First-principles data

CsCl-type PdBe; PBEsol; ΔH_f: -0.62 eV per atom
SrTaCu2As3 in P21/c; r2SCAN; ΔH_f: -0.57 eV per atom
In3Ga2Sb5 in I-4m2; r2SCAN+rVV10; net spin moment: 0.00 μ_B/atom
WBi in P-4m2; r2SCAN+rVV10; net spin moment: 0.00 μ_B/atom
GeSbBr8 in P-1; r2SCAN+rVV10; calculated E_g (direct): 0.31 eV
Re2TcO6 in P-31m; r2SCAN; ΔH_f: -1.62 eV per atom
La2VCo16 in R3m; r2SCAN; ΔH_f: 0.01 eV per atom
SrMnO2 in P3m1, (10-11) slab; r2SCAN+U (remark: may be polar); E_surf: 0.79 J m⁻²
IrZn2Sb in Cmc21; r2SCAN+rVV10; mean atomic volume: 17.2 Å³/atom
Sr2ZnI6 in Pc; r2SCAN; calculated energy band gap: 2.38 eV
CaTiSi2Se6 in R3; r2SCAN; net spin moment: 0.00 μ_B/atom
MoMn3AlAs4 in Pm; r2SCAN+rVV10; density: 6.03 g cm⁻³; formation energy with respect to competing phases: 115 meV/atom; cohesion energy: 3.94 eV per atom; DOS at the Fermi level: 0.38 per eV per atom